| Crystal | System | Theory | Remark | Result |
|---|---|---|---|---|
| SiMe3Cl adsorbed on α-quartz SiO2(10-10) with 7.6 vicinal silanols per nm² | coverage 0.76 per nm², intact | r2SCAN+rVV10 | - | energy cost of deforming the surface to its adsorbed geometry 0.11 eV; adsorbate strain energy (distortion/interaction analysis) 0.02 eV; adsorbate-surface interaction energy E_int at the adsorbed geometry -0.58 eV; nonlocal correlation contribution to the adsorption energy (dispersion) -0.25 eV |
| CoCp(CO)2 adsorbed on Si(110), with one H on each top Si atom | coverage 0.80 per nm², intact | r2SCAN+rVV10 | - | energy cost of deforming the surface to its adsorbed geometry 0.00 eV; adsorbate strain energy (distortion/interaction analysis) 0.00 eV; adsorbate-surface interaction energy E_int at the adsorbed geometry -0.41 eV; nonlocal correlation contribution to the adsorption energy (dispersion) -0.30 eV |
| ZnEt2 adsorbed on Ge(110), with one H on each top Ge atom | coverage 0.74 per nm², intact | r2SCAN+rVV10 | - | energy cost of deforming the surface to its adsorbed geometry 0.01 eV; adsorbate strain energy (distortion/interaction analysis) 0.01 eV; adsorbate-surface interaction energy E_int at the adsorbed geometry -0.48 eV; nonlocal correlation contribution to the adsorption energy (dispersion) -0.29 eV |
| atomic N adsorbed on AlN(10-10), with one OH on each top Al and one H on each top N | coverage 1.08 per nm² | r2SCAN+rVV10 | the surface is metastable, as it has a lower form; a bond of the surface opens | energy cost of deforming the surface to its adsorbed geometry 5.83 eV; adsorbate-surface interaction energy E_int at the adsorbed geometry -7.56 eV; nonlocal correlation contribution to the adsorption energy (dispersion) -0.11 eV; adsorption-induced change in zero-point energy 0.13 eV; ω_max of the adsorbate (harmonic) 1186 cm^-1 |